amorphous InGaZnO4 (cooled at 270 K/ps), In atom (bonded to 5 O at 2.03 to 2.24 Å), defect-free, quenched sample 8 by LAK on r2SCAN geometries (remark: such values missed their lab check, which had only other elements; a learned potential made the glass) => ¹¹⁵In nuclear quadrupole coupling constant (C_Q) -302 MHz